DFT results

1% tensile-strained H–Si₃Ge₂–H with electron doping of 6×10¹² cm⁻² | LDA (rigid bands) | Stark-induced change in the band gap -154 meV
H/Si₁Ge₁/CN film stretched by 1% and carrying 2.45×10¹³ holes/cm² | DFT-r2SCAN | Stark-induced change in the band gap -48 meV